First-principles data

Crystal; Space group; Method; Absorption cross section per particle volume (C_abs/V) for a small sphere immersed in water, 400 to 700 nm [μm²/μm³]; Absorption cross section per particle volume (C_abs/V) for a small sphere immersed in water, 700 to 1350 nm [μm²/μm³]
Sc2RuGa; P4/mmm; r2SCAN; 13; 5.4
Er5Si3; P6_3/mcm, hexagonal; r2SCAN; 15; 4.8
Zr3Co2Zn3; P-62m, hexagonal; r2SCAN; 14; 4.9
WRhPt2; Pmmn, orthorhombic; r2SCAN; 6.6; 2.9
Ti3Nb2Mo; P2_1/m, monoclinic; r2SCAN; 13; 3.7
Ni2GaAs; P2_1/c, monoclinic; r2SCAN; 15; 4.9
LuTaB4; Immm, orthorhombic; r2SCAN; 15; 4.7
Sc4HfNi5; P4/mmm; r2SCAN; 19; 10
Pd2PtZn5; I4/mmm, tetragonal; r2SCAN; 28; 2.3
Sn4Se3S2; C2/m, monoclinic; r²SCAN+rVV10; 8.9; 8.5
Sc4Ni3Cu2; C2/m; r2SCAN; 19; 6.6
Ni4Zn3Ga2; C2/m; r2SCAN; 21; 6.1